Simulation summary

bare monoclinic HfO2(-111), surface Hf atom (bonded to 6 O, and to N of the adsorbate; 0.9 Å below the adsorbate-free surface's top heavy atom) beside the adsorbed product of the step SiH2(NEt2)2 → SiH2(NEt2)* + NEt2*, coverage 0.76 per nm²
functional: r²SCAN+rVV10
remark: the product may have lower forms
length of the shortest hafnium–oxygen bond: 2.04 Å
longest Hf–O bond length: 2.26 Å
surface–adsorbate Hf–N bond length: 2.52 Å